PBE gives ordered InP0.5As0.5(11-20) (R3m) (4.3 Å film) a surface energy of 0.40 J/m². r2SCAN+D4 predicts that Ga5P3As2 (R3m) has a mean electron effective mass of 0.09 electron masses.